* monoclinic YAl<sub>3</sub>N<sub>4</sub> (Cm), C<sub>i</sub> defect, alloy with an ordered atomic arrangement: HSE06 hybrid DFT d<sub>min</sub>(C–N), q = +4 1.21 angstrom, d<sub>min</sub>(C–N), q = +2 1.33 angstrom, d<sub>min</sub>(C–N), q = +1 1.23 angstrom, d<sub>min</sub>(C–N), q = 0 1.32 angstrom, d<sub>min</sub>(C–N), q = -1 1.40 angstrom, d<sub>min</sub>(C–N), q = -2 1.51 angstrom
* ScAl7N8 (Cm), interstitial C, an ordered alloy: DD-RSH-CAM d<sub>min</sub>(C–N), q = -2 1.49 angstrom
* monoclinic GaAl<sub>7</sub>N<sub>8</sub> (Cm), C<sub>i</sub> defect, alloy with an ordered atomic arrangement: r2SCAN meta-GGA (remark: this charge state isn't settled) d<sub>min</sub>(C–N), q = 0 1.31 angstrom
* monoclinic Al<sub>7</sub>BN<sub>8</sub> (Cm), C<sub>N</sub> defect, ordered alloy, lattice site 2a, coordination shell B ×1, Al ×3 at avg. 1.83 Å: HSE06 hybrid DFT d<sub>min</sub>(C–N), q = +3 1.35 angstrom, off-center displacement of C (charge state +3) 1.53 angstrom, d<sub>min</sub>(C–N), q = +2 1.50 angstrom, off-center displacement of C (charge state +2) 0.40 angstrom, d<sub>min</sub>(C–B), q = +1 1.66 angstrom, off-center displacement of C (charge state +1) 0.23 angstrom
* β-silicon nitride, C<sub>N</sub> defect, 2c site, 3-fold coordinated by silicon, average site–Si distance 1.73 Å: r2SCAN meta-GGA d<sub>min</sub>(C–N), q = +1 1.67 angstrom, off-center displacement of C (charge state +1) 0.62 angstrom